First-principles data

Compound	Space group	System	Functional	Result
Bi<sub>3</sub>HfZrTa<sub>11</sub>O<sub>36</sub>	P1, triclinic	-	r2SCANh	magnetic moment 0.0 μB/atom
La<sub>8</sub>AuTa<sub>7</sub>O<sub>32</sub>	P1, triclinic	-	r²SCAN	ΔE<sub>f</sub> -3.3 eV/atom
Hf<sub>4</sub>TaIr<sub>2</sub>Cu<sub>3</sub>Al<sub>2</sub>Sn<sub>3</sub>	C2, monoclinic	-	r²SCAN	mass density 10.79 g/cc; energy above the convex hull of competing phases 78 meV per atom; atomisation energy per atom 5.59 eV/atom
Pb<sub>4</sub>MgO<sub>5</sub>	I-4, tetragonal	-	HSE	calculated minimum direct band gap 0.88 eV
Fe4Pd5B	P1	-	r²SCAN	magnetic moment 1.3 μB/atom
K31Ga11Te12	P3	-	r²SCAN	ΔE<sub>f</sub> -0.8 eV/atom
Pb2TiOF6	P1	-	r²SCAN	mean atomic volume 14 Å3/atom
IrB (iridium monoboride)	P-6m2, hexagonal	(11-20)-oriented surface	r²SCAN	E<sub>surf</sub> 2.3 J/m2
Ru<sub>3</sub>Ga	Pmma, orthorhombic	-	LDA	magnetic moment 0.0 μB/atom
LaReB<sub>4</sub>	Pbam, orthorhombic	(211)-oriented surface	r2SCAN+rVV10	workfunction 3.7 eV
Mg<sub>4</sub>CrO<sub>4</sub>N	I4/mmm, tetragonal	-	r2SCAN+rVV10	magnetic moment 0.0 μB/atom
CrRhO<sub>3</sub>	R-3, rhombohedral	-	r2SCAN+U	shear modulus G 110 GPa; tensile modulus 287 GPa